According to HSE06, Ag3CoBr2Cl6 (P-1) has a calculated energy band gap of 0.07 eV.
At the HSE06 level, Zn2NiF6 (C2/m) shows a calculated energy band gap of 5.93 eV.
At the HSE06 level, ScWN3 (P2_1/m) shows a calculated energy band gap of 2.10 eV.
According to HSE06, MoPdP2 (P63/mmc) has a calculated energy band gap of 0.00 eV.
According to HSE06, Cu3VO6 (Cmc21) has a calculated energy band gap of 2.20 eV.
According to r²SCAN, Ag2CuRhF6 (P21/c) has a calculated energy band gap of 0.40 eV.
At the HSE06 level, Na2PbMgO4 (P2/m) shows a calculated energy band gap of 2.73 eV.
At the HSE06 level, Rb2HfBr2Cl4 (I4/mmm) shows a calculated energy band gap of 4.80 eV.
At the HSE06 level, Cu2As2O7 (C2/m) shows a calculated energy band gap of 4.16 eV.
At the r2SCAN+U+rVV10 level, Cs2MnI2Cl2 (C2/m) shows a calculated energy band gap of 3.86 eV.
At the r²SCAN level, Hf5P6 (C2/m) shows a calculated energy band gap of 0.00 eV.
According to r2SCAN+rVV10, FeTa2Se5 (Cmcm) has a calculated energy band gap of 0.00 eV.